{"formula": "In(HSO4)(H2O)5²⁺ (aq)", "case": "octahedral, singlet, ligand bound by 1 sulfuryl O, protonated at sulfuryl O; ligand, in any protonation state: sulfate", "xc": "ωB97M-V/SMD//B3LYP-D4 with no outer waters", "Wiberg bond order from In to the ligand's sulfuryl O": 0.36, "Wiberg bond order between In and coordinated water": 0.33}